GaAs, silicon–silicon complex (Si_As–Si_As), charge -1, spin 1/2, about C2v symmetry, nucleus: As with 4 Ga at 2.44 to 2.48 Å, 4.01 Å from the atom with the most spin, mean of 4 alike
functional: r2SCAN on HSE06 geometries
remark: probably depends on the cell's size
arsenic-75 quadrupolar coupling constant C_Q: -12.6 MHz
atomic spin population (Voronoi partitioning): 0.015 electrons